First-principles data

At the HSE06 hybrid DFT level, a chlorine-on-oxygen substitution (Cl(O)) in cubic Y2O3 (space group Ia-3, No. 206) (charge 0, spin 1/2, about C1 symmetry, nucleus: Y with 6 O at 2.23 to 2.37 Å, 3.54 Å from the atom with the most spin) (remark: hardly checked against measurements for such a metal; the orbital term is left out, and may be large; the isotropic part lacks core polarization) shows an isotropic HFCC of ⁸⁹Y of -25.2 MHz and an axial component b of the ⁸⁹Y hyperfine tensor (where A∥ = a + 2b) of -3.18 MHz.